Calculations on the barium thorium bromide BaThBr₆ (Pmma) with r2SCAN+rVV10 yield a hole mass in the heaviest direction of 7.58 mₑ, a holes' distance to the next band at their edge of 0.06 eV, an electrons' least distance to the next band, among the states near their edge of 0.00 eV, a holes' least distance to the next band, among the states near their edge of 0.00 eV and a mean hole mass within the layers of 3.15 mₑ.

Calculations on Li2CaS2 (P-3m1) with r2SCAN+rVV10 yield a hole mass in the heaviest direction of 1.53 mₑ, a holes' distance to the next band at their edge of 0.00 eV, an electrons' least distance to the next band, among the states near their edge of 1.08 eV and a holes' least distance to the next band, among the states near their edge of 0.00 eV.

With r2SCAN+rVV10, we obtain for AsSeI (P21/c) a hole mass in the heaviest direction of 8.091 mₑ, a holes' distance to the next band at their edge of 0.69 eV and a limited density-of-states mass of the electrons of 0.90 mₑ.

Calculations on the lanthanum magnesium iodide LaMg₂I₇ (P2₁/m) with a calculation of effective masses (r2SCAN on HSE06+D3's structure, without spin-orbit coupling) yield a hole mass in the heaviest direction of 13.05 mₑ, a holes' distance to the next band at their edge of 0.27 eV, an electrons' least distance to the next band, among the states near their edge of 0.03 eV, a holes' least distance to the next band, among the states near their edge of 0.07 eV, a distance from the electrons' edge to the other spin's of 0.00 eV and a distance from the holes' edge to the other spin's of 0.00 eV.

With r2SCAN meta-GGA, we obtain for the mercury hafnium chloride HgHfCl₄ (C2/c) a hole mass in the heaviest direction of 41.44 mₑ, a holes' distance to the next band at their edge of 2.07 eV, an electrons' least distance to the next band, among the states near their edge of 0.00 eV, a holes' least distance to the next band, among the states near their edge of 1.93 eV and a limited density-of-states mass of the electrons in r2SCAN of 3.60 mₑ.

Calculations on the lithium bismuth telluride LiBiTe₂ (R3̄m) with r2SCAN meta-GGA yield a hole mass in the heaviest direction of 0.72 mₑ, a holes' distance to the next band at their edge of 0.55 eV, an electrons' least distance to the next band, among the states near their edge of 0.29 eV, a holes' least distance to the next band, among the states near their edge of 0.40 eV and a complexity factor of the electrons in r2SCAN of 3.9.

Calculations on the thallium hafnium tin selenide Tl₂HfSnSe₄ (C2/c) with r2SCAN+rVV10 yield a hole mass in the heaviest direction of 0.52 mₑ, a holes' distance to the next band at their edge of 0.82 eV, an electrons' least distance to the next band, among the states near their edge of 0.70 eV, a holes' least distance to the next band, among the states near their edge of 0.51 eV, a distance from the electrons' edge to the other spin's of 0.00 eV and a distance from the holes' edge to the other spin's of 0.00 eV.

Calculations on MgPH (Ama2) with r2SCAN meta-GGA yield a hole mass in the heaviest direction of 1.43 mₑ, a holes' distance to the next band at their edge of 0.72 eV, an electrons' least distance to the next band, among the states near their edge of 0.05 eV and a holes' least distance to the next band, among the states near their edge of 0.62 eV.

With r2SCAN meta-GGA, we obtain for thortveitite-type Sc2Ge2O7 (C2/m) a hole mass in the heaviest direction of 9.98 mₑ, a holes' distance to the next band at their edge of 0.28 eV, an electrons' least distance to the next band, among the states near their edge of 0.26 eV, a holes' least distance to the next band, among the states near their edge of 0.05 eV, a distance from the electrons' edge to the other spin's of 0.00 eV and a distance from the holes' edge to the other spin's of 0.00 eV.

With r2SCAN meta-GGA, we obtain for LiAl3CO3 (Cmc21) a hole mass in the heaviest direction of 8.04 mₑ, a holes' distance to the next band at their edge of 0.86 eV, an electrons' least distance to the next band, among the states near their edge of 1.48 eV and a holes' least distance to the next band, among the states near their edge of 0.27 eV.

With r2SCAN meta-GGA, we obtain for the cadmium aluminum telluride CdAl₂Te₄ (P3̄m1) (remark: or more) a hole mass in the heaviest direction of 50 mₑ.

Calculations on the thallium magnesium sulfide Tl₂MgS₂ (P3̄m1) with r2SCAN meta-GGA yield a hole mass in the heaviest direction of 2.06 mₑ, a holes' distance to the next band at their edge of 0.84 eV, an electrons' least distance to the next band, among the states near their edge of 1.28 eV, a holes' least distance to the next band, among the states near their edge of 0.74 eV, a distance from the electrons' edge to the other spin's of 0.00 eV and a distance from the holes' edge to the other spin's of 0.00 eV.

With r2SCAN+rVV10, we obtain for SrHfS3 (Pnma) a hole mass in the heaviest direction of 1.65 mₑ, a holes' distance to the next band at their edge of 0.24 eV, an electrons' least distance to the next band, among the states near their edge of 0.13 eV, a holes' least distance to the next band, among the states near their edge of 0.06 eV, a distance from the electrons' edge to the other spin's of 0.00 eV and a distance from the holes' edge to the other spin's of 0.00 eV.

Calculations on Zn₂SeBr₂ (P4̄m2) with a calculation of effective masses (r2SCAN on HSE06+D3's structure, without spin-orbit coupling) (remark: or more) yield a hole mass in the heaviest direction of 50 mₑ.

With r2SCAN meta-GGA, we obtain for In3O3(BO3) (R3) (remark: or more) a hole mass in the heaviest direction of 50 mₑ.

With r2SCAN meta-GGA, we obtain for kotoite-type Mg₃B₂O₆ a hole mass in the heaviest direction of 15.9 mₑ, a holes' distance to the next band at their edge of 0.08 eV, an electrons' least distance to the next band, among the states near their edge of 0.88 eV, a holes' least distance to the next band, among the states near their edge of 0.00 eV, a distance from the electrons' edge to the other spin's of 0.00 eV and a distance from the holes' edge to the other spin's of 0.00 eV.